DFT results

1. monoclinic PtSe3SnTe3Zr (Cm): rev-vdW-DF2 (remark: doubtful: it includes the strain energy of another functional's geometry) energy relative to the composition-weighted average of ZrPt2Se3Te3 and ZrSn2Se3Te3 in their P3m1 forms -6.761 meV atom⁻¹